Q: What does r2SCAN+U give for CuSnO3 (Cc, no. 9)?
A: The bulk modulus K is 182 GPa.